Calculated properties

reaction Ir(cod)(Cp)* → Ir(Cp)* + cod* on Ir(211) precovered with 7.7 O per nm², 1.82 nm² cell, cod: 1,5-cyclooctadiene by r2SCAN+rVV10//rev-vdW-DF2 (remark: the same calculation in rev-vdW-DF2 missed its lab check on clean surfaces' barriers; the clean surface was searched harder than the layer; it binds differently on the clean surface; the clean surface's value is doubtful) → difference in gas-referenced transition-state energy between the covered and clean surfaces (covered − clean) -1.13 eV
B-Nb2O5 [C2/c], Cd on Nb's site by G0W0 from r2SCAN + r2SCAN relaxation energies (remark: a charge may not be stable; the host's gap is unsure; the carriers probably lie mostly on the host's atoms; a doubtful quasiparticle; not converged with the cell's size; not checked against measurements) → trap level E_t − E_v (+1/+2) 0.53 eV
pristine copper (111) substrate, surface Cu atom (bonded to H and 9 Cu; level with the adsorbate-free surface's top heavy atom; one of 3 alike) beside the adsorbed product of the step SiHMe3 → SiMe3* + H*, coverage 1.14 per nm² by r2SCAN+rVV10 (remark: the product may have lower forms) → length of the Cu–H bond 1.73 Å, minimum Cu–Cu bond length 2.50 Å, largest bonded Cu–Cu distance 2.54 Å
non-crystalline Ga-Zn oxide of metal composition Ga:Zn = 2:1, O atom (bonded to 3 Ga; 2.95 Å from the defect) at an O vacancy with one H 4.1 Å away (charge -1; as H on metal; the missing O was bonded to 2 Ga and 1 Zn; the metals nearest to the vacant site are Zn at 1.3 Å, Ga at 1.4 Å, Ga at 2.5 Å, Ga at 3.3 Å and Ga at 3.7 Å) by LAK on r2SCAN geometries (remark: such values missed their lab check; a learned potential made the glass; metals trap two of the electrons; includes a lasting rearrangement of the glass) → ¹⁷O quadrupole coupling C_Q (eQV_zz/h) 4.50 MHz
uncoated θ-TaN(0001) whose outermost layer is Ta, ordered monolayer of the amine C12H27N (R-NH2 → RNH2*, R = dodecyl), 4.48 molecules per nm², 1 per cell by rev-vdW-DF2 → gauche defect count of the molecular tails 0 per cell, average number of bonds anchoring the adsorbate to the surface 1 per molecule, d(N_mol–Ta_surf) 2.33 Å
elemental ruthenium [P63/mmc], ordered alloy with Sb on 1 of 16 Ru sites, neutral Ru15Sb cell of symmetry P-6m2, in tension along [0001], other stresses relaxed by r2SCAN (remark: run without spin, though a magnetic state lies lower at the highest stress) → ε_trans along [2-1-10] at ε_axial = +10.9% -2.0 %, ε_trans along [2-1-10] at ε_axial = +12.5% -2.3 %
the reaction MoCp2Cl2* → MoCp2Cl* + Cl* on Mo(110) by harmonic transition-state theory on RPBE//rev-vdW-DF2 (remark: an adsorbate's ring lies on the surface, and has nearly left its metal; it probably has a faster way to split; further bonds break past the saddle) → 300 °C reverse rate constant per site at unit coverages, log10(k/s⁻¹) -11.8
amorphous multicomponent oxide with In, Ga and Zn cations in a mole ratio of 2:1:3, O atom (bonded to 2 In and 2 Zn; 2.83 Å from the defect) at an O vacancy (charge +2; the missing O was bonded to 2 In and 1 Zn; nearest metals Zn at 2.3 Å, In at 2.3 Å, In at 2.8 Å, In at 3.1 Å and In at 3.2 Å) by HSE06 on r2SCAN geometries (remark: such values missed their lab check; a learned potential made the glass) → ¹⁷O quadrupole coupling C_Q (eQV_zz/h) 4.17 MHz